| formula | space group | system | theory | result |
|---|---|---|---|---|
| monoclinic ordered Y$_2$NBr$_{0.5}$Cl$_{2.5}$ | Cm, monoclinic | - | PET-OMAD-S (machine-learned potential) | formation energy per atom -2.2 eV atom⁻¹ |
| Rb2TiCl4Br2 | I4/mmm | +0.8% biaxial strain in the (001) plane | SCAN0 | mean atomic volume 29 Å³/atom |